DFT results

[HSE06 + transition-state theory with r2SCAN prefactors] hydrogen interstitial (H_i) in a-In-Ga-Zn-O with In:Ga:Zn = 1:1:2, 162-atom cell, configuration 4 (remark: a learned potential made the glass; the activation energy is too high, to judge by measurements): log10 of the defect's diffusivity in cm²/s (at 400 °C, Fermi level at the conduction band minimum, with trapping at charge -1) = -12.6
[HSE06-D3(BJ)//r2SCAN+rVV10] a-Al2O3 with an areal fluorine density of 7.2×10¹⁴ cm⁻², reaction Al* + F* + C2H6(g) → Al(C2H5)* + HF(g) at a top Al atom (originally bonded to 2 O and 2 F), surface unit cell of 1.11 nm² (remark: not checked against measurements; one patch of a glass that a learned potential made; the surface is metastable, as it has a lower form): reaction energy of the ligand's uptake = 1.79 eV